DFT results

Calculations on a Ta$_\text{C}$ center in 3C-silicon carbide [F$\bar{4}$3m] (defect charge +1, Ta relaxes away from the ideal site) with HSE06 hybrid DFT (remark: from a small supercell, whose images affect the defect strongly) yield a Ta self-force constant along the softest principal axis of 16.3 eV/Å², a middle eigenvalue of the on-site force-constant matrix of Ta of 37.9 eV/Å² and an on-site spring constant k$_{max}$ of tantalum in the direction of greatest stiffness of 37.9 eV/Å².
With ωB97M-V//ωB97X-D3(BJ), we obtain for the gas-phase reaction MoO2Br2 + Si(OH)(OSiH3)3 → MoO2(OH)Br + SiBr(OSiH3)3 (second reactant: a molecular model of a lone silanol; surface modeled: silica) (remark: not checked against measurements) an enthalpy change from reactants to products at 298 K of 41.9 kJ mol⁻¹, a Gibbs free energy of the products relative to the reactants at 100 °C and 1 bar of 40.2 kJ mol⁻¹, a Gibbs free energy of the products relative to the reactants at 200 °C and 1 bar of 39.6 kJ mol⁻¹, a Gibbs free energy of the products relative to the reactants at 300 °C and 1 bar of 38.8 kJ mol⁻¹ and a Gibbs free energy of the products relative to the reactants at 400 °C and 1 bar of 38.1 kJ mol⁻¹.
With HSE06 on r2SCAN geometries, we obtain for an In atom (neighbours O at 2.05, 2.06, 2.08 and 2.09 Å; nearest metal In at 3.21 Å; 2.26 Å from the defect) at an O vacancy (charge +1; the missing O was bonded to 1 In, 1 Ga and 1 Zn; nearest metals Ga at 1.7 Å, Zn at 1.9 Å, In at 2.3 Å, Ga at 2.8 Å and Ga at 3.3 Å) in reduced-density amorphous InGaZnO$_{4}$ (ρ = 5.53 g cm⁻³) (remark: not checked against measurements; a learned potential made the glass; this method's Ga and In couplings were 30 to 70% too small in two measured radicals; the isotropic part lacks core polarization; this form is never the stable one in HSE06) a ¹¹⁵In hyperfine tensor average (A$_{xx}$ + A$_{yy}$ + A$_{zz}$)/3 of 157 MHz, a ¹¹⁵In A-tensor principal value (smallest by absolute value) of 148 MHz, a principal value of A(¹¹⁵In) with the second-largest magnitude of 149 MHz and a largest-magnitude principal value of the ¹¹⁵In hyperfine tensor of 175 MHz.
With r2SCAN+rVV10//rev-vdW-DF2, we obtain for Ru(CO)$_{4}$ on the (0001) surface of ruthenium precovered with 7.9 oxygen atoms per nm² (1.02 nm² surface supercell) (remark: the same calculation in rev-vdW-DF2 missed its lab check on clean surfaces; an adsorbed state may be short-lived; it may split as it lands) an adsorption energy difference from the bare surface (positive if weaker) of 1.64 eV.
Calculations on antipolar orthorhombic (Pbca) ZrO2 with Si on 12.5% of the cation sites (stress-free, one quasi-random Zr28Si4O64 cell) with r2SCAN+rVV10 yield a Bader charge of Si (average) of 3.29 e, a Bader charge of Zr (average) of 2.69 e and a Bader charge of O (average) of -1.38 e.
Calculations on gaseous W(NtBu)2(NMe2)⁻ (singlet, anion of: bis(tert-butylimido)(dimethylamido)tungsten) with ωB97X-D3(BJ) yield a charge on the W atom from Hirshfeld population analysis (HPA) of 0.22 e, a Hirshfeld charge on each tert-butylimido ligand of -0.48 e and a Hirshfeld charge of the dimethylamido group of -0.26 e.
Calculations on an Al atom (in C4H10Al; bonded to 2 C, and to O of the surface) of reacted AlEt3 (split into C4H10Al (on O) and C2H5 (on Si)) on amorphous SiO2 with 4.1 OH per nm² (coverage 0.69 per nm²) with r2SCAN ΔSCF on r2SCAN+rVV10 geometries (remark: not checked against measurements; one small patch, and a learned potential made the glass; the surface is metastable, as it has a lower form; other products may be lower) yield an Al 2p3/2 BE shift vs. Al bonded to 3 C in AlEt3(g) of 0.38 eV, an initial-state part of the Al 2p3/2 shift (relative to Al bonded to 3 C in gaseous AlEt3) of 1.01 eV and a final-state (screening) part of the Al 2p3/2 shift (relative to Al bonded to 3 C in gaseous AlEt3) of -0.63 eV.
Calculations on the aqueous reaction in which the HO$_{2}$⁻ anion oxidizes the indium–arsenic bond of the InAs model cluster In(OH)$_{2}$(H$_{2}$O)-AsH$_{2}$ (reactants plus 3 explicit H2O, etchant conc. 1 M, multistep oxidative route) with r2SCAN-D4/SMD//B3LYP-D4 (remark: this method missed its lab check; the metal has fewer neighbors than in many solids, so may react far more easily than its film; the metal may hold too few waters; ωB97M-V's barriers on metals are below measured ones) yield an overall free-energy barrier ΔG‡ (25 °C, largest climb from the reactants or any earlier minimum) of 65.5 kJ mol⁻¹ and a log10 of the Eyring rate constant per bond (s⁻¹) at 25 °C and 1 M etchant of 1.3.